DFT results

| crystal | symmetry | case | method | remark | vertical emission energy if radiative (electron capture at charge +1) [eV] |
|---|---|---|---|---|---|
| anatase TiO2 | I4_1/amd | Y replacing Ti, N↑ − N↓ equivalent to 2 μB at q = +1 and 1 μB at q = 0 | hybrid DFT (HSE06) | the same atoms are lower as another defect; such energies were too low in their lab check | 1.24 |